Computed values

formula	space group	method	result	measured
tetragonal LGSe	I4/mcm	HSE06+D3	theoretical smallest direct gap 2.55 eV; calculated density 4.95 g cm⁻³; energy relative to competing phases 124 meV/atom	LiGaSe2 (Pna21): band gap = 3.57 eV, density = 4.24 g/cm³ (single crystal, calculated from X-ray cell)
hexagonal KB3N3F	P-6	HSE	theoretical smallest direct gap 6.04 eV	-
orthorhombic Mg3MoN4	Pmn21	HSE	theoretical smallest direct gap 4.33 eV	-
trigonal Hf2TiS6	P-31m	HSE	theoretical smallest direct gap 2.03 eV	-